First-principles data

## Sr4In6O12Te in I-43m, no. 217
DFT-PBEsol results
Poisson's ratio (Hill average): 0.419
longitudinal speed of sound in a polycrystal: 4.251 km/s
transverse speed of sound in a polycrystal: 1.589 km/s
elastic Debye temperature: 188.5 K

## K2TiTeO6 in Fm-3m, no. 225
DFT-PBEsol results
Poisson's ratio (Hill average): 0.214
longitudinal speed of sound in a polycrystal: 8.146 km/s
transverse speed of sound in a polycrystal: 4.915 km/s
elastic Debye temperature: 707.6 K

## W2NiPt in Pmmm
DFT-PBEsol results
Poisson's ratio (Hill average): 0.338
longitudinal speed of sound in a polycrystal: 4.954 km/s
transverse speed of sound in a polycrystal: 2.449 km/s
elastic Debye temperature: 338.8 K

## Be4IrIn in F-43m
DFT-PBEsol results
Poisson's ratio (Hill average): 0.242
longitudinal speed of sound in a polycrystal: 5.993 km/s
transverse speed of sound in a polycrystal: 3.497 km/s
elastic Debye temperature: 526.4 K